Compound  System  Functional  Remark  Result
the reaction MoO2(NH2)Cl* + H* → MoO2(NH2)* + HCl* on Mo/N-terminated β-Mo2N(001)  -  r2SCAN+rVV10//rev-vdW-DF2  the same calculation in rev-vdW-DF2 missed its lab check; probably too high; only an estimate, as no saddle converged; the top lies below the separated reactants or products  activation barrier from the separately adsorbed reactants 2.55 eV
a-InGaZnO (In:Ga:Zn = 1:1:4)  O atom (bonded to 1 Ga and 3 Zn at 1.85 to 2.02 Å), defect-free, quenched sample 1  HSE06 on r2SCAN geometries  such values missed their lab check; a learned potential made the glass  quadrupole coupling C_Q of ¹⁷O 2.98 MHz
bare tantalum (110) facet  etch step HF(g) → F (on 3 Ta) + H (on 3 Ta) (HF breaking its H-F bond), 1.23 nm² cell  r2SCAN+rVV10  -  zero-point correction to the adsorption energy before reaction 0 eV; zero-point correction to the reaction energy (from the separated reactants to the product) -0.02 eV
gaseous GeF(dmamp)  name: (1-dimethylamino-2-methyl-2-propoxo)fluorogermanium  ωB97M-V//ωB97X-D3(BJ)  -  Ge 4p share of the orbital emptied by vertical ionization 29 %; Ge 4s share of the orbital emptied by vertical ionization 27 %; O 2p share of the orbital emptied by vertical ionization 12 %; F 2p share of the orbital emptied by vertical ionization 8 %; N 2p share of the orbital emptied by vertical ionization 8 %; C 2p share of the orbital emptied by vertical ionization 8 %
clean Si(001)-(2×1) surface with rebonded SB step edges  reaction PH3(g) → PH2* + H* (dissociative adsorption) at two neighbouring rebonded atoms at a step's foot (bare Si and bare Si), 4.73 nm² cell  r2SCAN+rVV10  other bonds change too; the steps were kept buckled, though a level form with spins is lower in some methods  P-Si distance at the transition state (a bond that the reaction forms) 2.26 Å; H-Si distance at the transition state (a bond that the reaction forms) 1.95 Å; P-H distance at the transition state (a bond that the reaction breaks) 1.63 Å; lower bound on the transition state's imaginary frequency 735 cm-1
amorphous SiO2 film surface with an areal OH density of 4.1/nm²  (1-ethyl-1,4-cyclohexadiene)(ethylbenzene)ruthenium adsorbed on a full inhibitor layer of trimethoxy(propyl)silane (bound by Si(nPr)(OMe)3 + H* → SiC5H13O2* + CH4O; 2.8 per nm²), less one molecule per cell,, 1.45 nm² cell  optB88-vdW//r2SCAN+rVV10  not checked against measurements; one patch of a glass that a learned potential made; the slab has a lower form  molecular adsorption energy (negative if bound) -1.34 eV
tetragonal (P42/nmc) Hf0.5Zr0.5O2 with La on 12.5% of the cation sites, Ge on 6.25% of the cation sites and compensating vacancies on 3.12% of the O sites  stress-free, one quasi-random Hf13Zr13La4Ge2O62 cell  r2SCAN+rVV10  the tetragonal cell is distorted, and is tetragonal only on average  volume per cation site 34.49 Å³
TaN-capped fcc Ir(111) with a thin, melt-quenched cap  layer of 45 atoms per nm², mean of 2 samples, 102 Å² surface cell  PBEsol + Boltzmann transport  the same calculation in r2SCAN missed its lab check; a learned potential made the layer  diffuseness 1 - p of electron scattering (share of drift momentum lost, 0 if specular) 0.763; added resistivity times thickness per surface of a thick film 4.48 μΩ cm nm
polar orthorhombic (Pca21) ZrO2 with Ti on 6.25% of the cation sites  (111) film at +2% biaxial strain, one quasi-random Zr30Ti2O64 cell, uniform polarization reversal through the tetragonal structure  GGA-PBEsol  not checked against measurements  switching barrier 32.0 meV per formula unit; energy of the reversed state relative to the start, with the dopants left in place 7.5 meV per formula unit; spontaneous polarization (half the charge switched along c) 46.2 μC/cm²
substrate-free ZrO2 film 8 cation layers thick, cut parallel to the (100) plane of the tetragonal P42/nmc crystal  indexed on a 3.6 × 3.6 × 5.2 Å cell, with 4 H2O taken up on each face per 37 Å² cell  r2SCAN+rVV10  not checked against measurements; some molecules are loosely bound and turn easily; sensitive to the arrangement of H; the k-mesh can miss a band edge  electron affinity (from the bulk band edge, mean of both faces) 2.83 eV
clean (111) surface of copper  reaction Hf(MeCp)2Me(OMe) → Hf(MeCp)2(OMe)* + Me* (Hf(MeCp)2Me(OMe) = methoxo(methyl)bis(methylcyclopentadienyl)hafnium) at a full inhibitor layer of butanethiol (bound by BuSH → C4H9S* + ½ H2; 6.1 per nm²), 1.48 nm² cell  rev-vdW-DF2//r2SCAN+rVV10  not checked against measurements; a surface atom is drawn up, over an unknown barrier; from a constrained structure, not a true saddle  transition-state energy (relative to the separated reactants) 2.51 eV; activation barrier (from the adsorbed state) 3.01 eV; shift of the transition-state energy by the inhibitor (inhibited less uninhibited surface, each at its best site) 2.79 eV
4H-SiC (space group P6₃mc) with 1.56% of the Si atoms replaced by Sb (7.6×10²⁰ cm⁻³)  periodic array of neutral dopants, site beside 4 C (hexagonal), at the undoped r2SCAN lattice, site symmetry 3m, no spin-orbit coupling  LAK on r2SCAN geometries  the same calculation in HSE06 missed its lab check; another form is close in energy, and other methods may prefer it  optical effective mass (undoped host with as many electrons in rigid bands) 0.433 m_e; unscreened plasma energy (undoped host with as many electrons in rigid bands) 1.55 eV